compound & space group & case & theory & remark & result \\
\hline
melt-quenched amorphous 44.8Bi2O3·27.6Al2O3·27.6ZrO2 & - & - & r2SCAN meta-GGA & a learned potential made the glass & static relative permittivity ε_r 21.672 \\
IrGa3 & Cmcm & iridium-193 Mössbauer spectra & r2SCAN meta-GGA & - & iridium quadrupole splitting Δ 3.33 mm/s; electric field gradient (EFG) V_zz at iridium nuclei 20.4 ×10²¹ V/m²; EFG asymmetry parameter η at the Ir site 0.59 \\
Mg4FeO5 & P-1 & - & r2SCAN meta-GGA & - & AFM ordering temperature (T_N) 145 K; molecular-field ordering temperature 334 K; Curie-Weiss temperature θ_CW 44 K; bandwidth of spin-wave excitations 69 meV; minimum spin-wave velocity 0.13 km s⁻¹ \\
CrFe4Al3 & P4/mmm & - & r2SCAN+SOC & - & magnetocrystalline anisotropy energy per unit volume 1.08 MJ/m³; magnetocrystalline energy 0.16 meV per magnetic atom \\
CoNiPt2 & Pmmm & - & r2SCAN meta-GGA & - & electric field gradient (EFG) V_zz at platinum nuclei 8.41 ×10²¹ V/m²; EFG asymmetry parameter η at the Pt site 0.15 \\
Zr2Co2Ga & C2/c & - & r2SCAN+SOC & - & magnetocrystalline anisotropy energy per unit volume 0.051 MJ/m³; magnetocrystalline energy 0.013 meV per magnetic atom \\
Ba2LaNbO6 & C2/m & Cr on Nb's site, in the growth that favours it most & r2SCAN with HSE06 band edges & - & defect formation energy at mid-gap 1.35 eV \\
Li3GdP2 & P-3m1 & - & r2SCAN+SOC & - & orbital moment μ_L of Gd for spins parallel to the c axis 0.014 Bohr magnetons; orbital moment of Gd for a-axis magnetisation 0.013 Bohr magnetons \\
ScRuIr2B & P4/mmm & - & r2SCAN meta-GGA & - & highest B NQR frequency 0.043 MHz \\
α-quartz BeF2 & P3121 & - & r2SCAN meta-GGA & - & √⟨u²⟩ per Cartesian component for Be at 0 K 0.063 angstrom; √⟨u²⟩ per Cartesian component for F at 0 K 0.067 angstrom \\
K3Sc2NpSe6 & C2/m & - & r2SCAN+rVV10 & - & Se 4p electron count per atom (filled states) 4.9; normalized first moment of the occupied Se 4p projected density of states about the VBM -2.85 eV \\
Na2RhO3 & C2/m & - & HSE06 hybrid DFT & - & maximum absolute local magnetic moment on Rh (atomic-sphere integration) 0.59 Bohr magnetons; maximum absolute local magnetic moment on O (atomic-sphere integration) 0.11 Bohr magnetons \\